Calculated properties

When PtMg$_{9}$Si$_{10}$P$_{20}$ (space group I$\bar{4}$) is calculated with DFT (r2SCAN), the formation energy per atom is -0.5 eV per atom.